Computed values

Q: What does ωB97X-D3(BJ) give for gaseous ScH(OiPr)2 (name: hydridodiisopropoxoscandium)?
A: The Sc partial atomic charge (Hirshfeld) is 0.72 e, the Hirshfeld charge q of the H atom bonded only to the central Sc is -0.25 e and the Hirshfeld charge on each isopropoxo ligand is -0.23 e.